r²SCAN ΔSCF on r²SCAN+rVV10 geometries gives a surface Zr atom (bonded to 6 O; 1.9 Å below the adsorbate-free surface's top heavy atom) beside reacted Ta(NMe2)5 (turned into C10H31N5Ta (with H from the slab, on O)) on hydroxylated monoclinic ZrO2(-111), with 4.5 bridging OH per nm² (coverage 0.75 per nm²) (remark: its lab check passed, but had no case like this; its calibration, in a metal, may not carry over; other products may be lower; less sure for a transition metal in a compound) a Zr 3d5/2 BE (vs. E_vac of the adsorbate-free surface, one-point calibration to experiment) of 186.11 eV.
r²SCAN ΔSCF on r²SCAN+rVV10 geometries gives a Zr atom (in Cl3Zr; bonded to 3 Cl, and to 2 F of the surface) of reacted ZrCl4 (split into Cl3FZr (with F from the slab, on F) and Cl (on Si)) on fluorine-terminated silicon (111) with one fluorine atom on each outermost silicon atom (adsorption density 0.87 nm⁻²) (remark: its lab check passed, but had no case like this; an idealized termination; its calibration, in a metal, may not carry over; other products may be lower; less sure, as electrons probably drifted into a level that the hole pulls down; less sure for a transition metal in a compound) a Zr 3d5/2 BE (vs. E_vac of the adsorbate-free surface, one-point calibration to experiment) of 188.77 eV.
RPBE ΔSCF on r²SCAN+rVV10 geometries gives a Zr atom (bonded to 4 Cl, and to 3 N of the surface) of intact adsorbed ZrCl4 on TiN(111) slab capped by a complete layer of NH in place of the next N plane (adsorption density 1.08 nm⁻²) (remark: its lab check passed, but had no case like this; an idealized termination; its calibration, in a metal, may not carry over; less sure for a transition metal in a compound) a binding energy of the Zr 3d5/2 photoemission line (zero at the Fermi level, calibrated using one measured line) of 181.24 eV.